Simulation summary

SCAN gives cubic Ba3MgO (Pm-3m) an atomic volume of 34.6 Å^3/atom.
DFT-HSE06 predicts that RbSrMgIn (F-43m) has a DOS near EF (about ±0.2 eV) of 0.804 states/eV per atom and a Fermi-surface average of vF of 5.135 10⁵ m/s.
DFT-r2SCAN predicts that monoclinic Ag2Cu3Al2 (C2/m) has an atomic volume of 14.0 Å^3/atom.
DFT-HSE06 gives monoclinic HfReSn2S8 (C2/m) a wavenumber of the lowest-lying optical phonon at the Brillouin zone centre (negative if imaginary) of -64.06 cm-1.
rVV10 predicts that TaW3Ru2 (Cmmm) (remark: doubtful: it includes the strain energy of another functional's geometry) has a formation enthalpy of 0.08 eV atom⁻¹.
DFT-r2SCAN predicts that orthorhombic Mg4ZnS2Te3 (Imm2) has a ρ of 3.621 g/cc, a mean nearest-neighbour (NN) spacing of 2.525 angstrom, a lattice constant a of 4.304 angstrom, a b-axis lattice constant of 21.51 angstrom, a c of 6.037 angstrom and a Te–neighbour distance averaged over the 4 closest atoms of 2.753 angstrom.
DFT-PBEsol gives orthorhombic RbCa2Cl5 (Immm) a bulk elastic modulus of 28 GPa.
DFT (LDA) gives rhombohedral NaAgF6 (R-3m) (external pressure of 1.5 GPa) an atomic volume of 11.3 Å^3/atom.